Computed values

Q: What does r²SCAN give for a neutral O vacancy defect in NbRuO4 (C2/m, #12) (O-rich growth conditions)?
A: The formation energy is 4.04 eV.

Q: What does r²SCAN give for Ra2CuScO4 (P4/mmm)?
A: The V/N is 17.6 Å³/atom.

Q: What does r²SCAN+rVV10 give for the (110) surface of Cd4Te3Se (P-43m)?
A: The electron affinity (semilocal DFT) is 4.47 eV and the semilocal IP is 5.58 eV.

Q: What does the study of adsorption in BEEF-vdW (on RPBE's structures) give for the Co2Fe8Si(112) surface (C2/m, #12)?
A: The standard deviation of the hydrogen adsorption energy over the BEEF-vdW ensemble is 0.07 eV, the standard deviation of the chlorine adsorption energy over the BEEF-vdW ensemble is 0.14 eV and the BEEF-vdW ensemble standard deviation of E_ads(H) − E_ads(Cl) is 0.16 eV.

Task: estimate the r²SCAN result for the Zr5N4(001) surface (I4/m, #87).
Answer: surface formation energy 1.55 J/m2

Task: estimate the r²SCAN result for Sn4Cu4Sm3 (Immm, #71).
Answer: formation energy -0.59 eV per atom

Task: estimate the r²SCAN result for Ti7InN8 (Fm-3m, #225).
Answer: V/N 9.9 Å³/atom

Q: What does HSE06 without dispersion (on r²SCAN+rVV10's structures) give for CrPSe4 (C2/m, #12) (scheme: MBD-FI, parts: layers)?
A: The E_exf (HSE06, no dispersion) is -2.0 meV Å⁻².